germanium at the coincidence-lattice interface of ruthenium (0001) with the titanium-terminated (111) face of TiN, one solute atom per 1.01 nm², matched at 16:13 surface cells, rotated by 13.9°, TiN strained by 0.3% and 0.3% by r²SCAN (remark: not checked against measurements; an idealized interface, with no sites tried inside the TiN; the conductor would break within itself first) → free-surface segregation energy of a solute from a substitutional site in bulk Ru to the Ru fracture surface (negative if bound) -1.67 eV